{"formula": "ZrO2 on Al2O3 (both amorphous)", "case": "Zr atom (bonded to 6 O at 1.94 to 2.49 Å; 2.6 Å from the defect's centre; 0.5 Å into the amorphous ZrO2 from the interface) at an O vacancy (charge +2; 2.0 Å into the amorphous Al2O3 from the interface) in a stack", "xc": "HSE06", "remark": "one small model of the interface; includes a wider rearrangement of the stack", "IAO partial charge on Zr in the ground state [e]": 1.66}